Computed values

AlMe3 adsorbed on amorphous SiO2 with 4.1 Si-CH3 per nm², not dissociated, surface concentration 0.69E14 cm-2 / HSE06-D3//r²SCAN+rVV10 (remark: not checked against measurements; one small patch, and a learned potential made the glass; counts from the monomer, though the vapour can be largely dimers; at best metastable, as a reacted form is lower in r2SCAN+rVV10) / E_slab+ads − E_slab − E_ads,free: -0.85 eV
InGaZnO4 (P2/m), Vac_O–Mg_Zn complex, ordered cation arrangement, at the O site with 3 In and 1 Zn nearest neighbours, mean distance 2.12 Å, net magnetization 1 μB in charge state +1 and 0 μB in charge state 0, metastable structure in charge state 0 / HSE06 (remark: one charge is never the lowest (negative U); the pair isn't bound at some charges; such values missed their lab check) / lattice relaxation energy in charge state +1, starting from the relaxed structure of charge state 0: 0.96 eV / dimensionless Huang–Rhys coupling constant S for the defect relaxing in charge state +1 from its charge 0 geometry: 40 / effective mode energy in charge state +1, one-dimensional +1/0 configuration coordinate: 19 meV / lattice relaxation energy in charge state 0, starting from the relaxed structure of charge state +1: 0.78 eV / dimensionless Huang–Rhys coupling constant S for the defect relaxing in charge state 0 from its charge +1 geometry: 29 / effective mode energy in charge state 0, one-dimensional +1/0 configuration coordinate: 20 meV
Si(100)-2×1 with the dangling bond of every dimer atom saturated by one H, etch step (*Si)SiBr3 → *SiBr + SiBr2(g) (SiBr2 leaving; once the site has reacted with 2 HBr), computational cell spanning 1.18 nm² in the surface plane / r²SCAN+rVV10 (remark: its k-points omit Γ, so the gap may be too wide) / slab HOMO energy vs. vacuum before the reaction step: -5.54 eV / pre-reaction lowest unoccupied energy level of the slab with respect to vacuum: -3.73 eV
RuCl2(CO)3* + SiCl3* → RuCl(CO)3* + SiCl4* on Ru/Si-terminated RuSi(110) (CsCl-type) / RPBE//rev-vdW-DF2 (remark: this method puts whole depositions too far uphill) / reaction energy E_rxn, non-interacting separate adsorbates: 0.37 eV
anatase TiO2 supercell of 12 formula units with 1 Ti replaced by Mg and 1 O vacancy, most stable of the configurations tested, unstressed, P1 space group / r²SCAN+rVV10 (remark: not checked against measurements) / normalised weight w_O at the valence band edge: 0.97 / CBM Ti fraction: 0.94 / CBM O fraction: 0.06
MoBr4(a) → MoBr3(a) + Br(a) on the Mo(110) surface with a preadsorbed bromine density of 5.3 atoms/nm², 1.12 nm² of surface per periodic cell / r²SCAN+rVV10//rev-vdW-DF2 (remark: the same calculation in rev-vdW-DF2 missed its lab check on clean surfaces' barriers; it may split as it lands; the barrier may be too high, as the path starts above the reactants' lowest state; no saddle, and the path may rise further) / Ea along the proposed path (from the adsorbed reactant): 0.71 eV
CH3CH2OH* → CH3CH2O* + H* on Cp-precovered Ru(0001) (1.9 Cp/nm²), 1.59 nm² of surface per periodic cell / RPBE//rev-vdW-DF2 (remark: any barrier to entering the layer is left out) / transition-state level on the energy profile, with the gas-phase reactant as zero: 0.89 eV
gaseous MoFCl, name: chlorofluoromolybdenum / ωB97X-D3(BJ) / Mo-F internuclear distance: 1.877 Å / Mo-Cl internuclear distance: 2.269 Å / angle Cl-Mo-F: 132 deg
anatase TiO2 supercell of 16 formula units with 1 Ti replaced by Be and 1 O vacancy, lowest-energy configuration found, zero stress, space group P1, axes of the ideal anatase cell with a ≤ b / PBEsol (remark: not checked against measurements) / lattice parameter along the a axis: 3.763 Å / cell parameter along the b axis: 3.779 Å / unit-cell edge length c: 9.602 Å / volume per formula unit: 34.13 Å3 / max. cell-angle deviation from 90°: 0.7 deg
Σ67 (337)[1-10] symmetric tilt grain boundary in fcc Cu / r²SCAN + Landauer transport (remark: this method missed its lab check; a lower structure may exist; may depend on the cell's size; the boundary changed form in its last relaxation) / areal resistance: 0.0928 fΩ m² / electron reflection coefficient R (mean): 9.50 % / Landauer conductance per unit cross-sectional area: 1.024 ×10¹⁵ S/m²
GaN, point defect F_N, charge 0, atom: F with 3 Ga at 1.92 to 2.26 Å, part of the defect / PBEsol ΔSCF on r²SCAN geometries (remark: such values missed their lab check, which had only other elements) / F 1s XPS chemical shift vs. F on the N site (q = +2): -1.68 eV
interstitial Cl in non-crystalline In-Ga oxide of metal ratio In:Ga = 1:5, mean over 3 sites with 2 Ga around the defect's anion, Fermi level at the conduction band minimum, against ½Cl2 / HSE06 (remark: a learned potential made the glass; not checked against measurements) / formation energy in charge state -1: -0.66 eV
β-Si3N4 (P63/m), Zn on Si's site, charge -1, spin 1/2, about Cs symmetry, nucleus: Si with 4 N at 1.73 to 1.74 Å, 3.33 Å from the atom with the most spin, mean of 2 alike / DD-PBE0 on HSE06 geometries / Voronoi atomic spin population ρ: -0.001 electrons
one Mo atom filling a single Al vacancy 2.2 Å beneath the Al/Rh-terminated (110) facet of RhAl / BEEF-vdW on rescaled rev-vdW-DF2 geometries (remark: the same calculation in rev-vdW-DF2 missed its lab check on pure metals) / substitution energy E_sub (Mo on the Al site, elemental solid reference states): 2.93 eV / energy of segregation from the corresponding site 4.3 Å deep to this site (negative if favorable): -0.55 eV
amorphous HfO2 with 6.7×10¹⁴ OH/cm², reaction OH* + BuPO3H2 → O2P(OH)Bu* + H2O (BuPO3H2 = butylphosphonic acid), supercell area 1.19 nm², p_gas = 10 Pa / transition-state theory on rev-vdW-DF2//r²SCAN+rVV10 (remark: this method missed its lab check on sticking probabilities; a higher saddle may lie on the way; a lower path may exist; one patch of a glass that a learned potential made; with estimated vibrations) / Ea(from adsorbed state, 250 °C) in the Arrhenius rate law: 0.16 eV / log10(k/s⁻¹) from the adsorbed state at 250 °C: 11.1 / log10 of the backward rate constant (s⁻¹) at 250 °C: 11.9 / log10 of the reactive sticking coefficient at 250 °C: 0.0
monoclinic Ga2O3, F_O–Al_Ga complex, charge +1, on the Ga site with 6 O at 1.94 to 2.07 Å and the O site with 3 Ga at 1.84 to 1.94 Å, atom: F with 2 Ga at 1.95 to 2.25 Å and 1 Al at 2.02 Å, part of the defect / HSE06 ΔSCF on r²SCAN geometries (remark: such values missed their lab check, which had only other elements) / F 1s XPS chemical shift vs. F on the O site (q = +1): 0.22 eV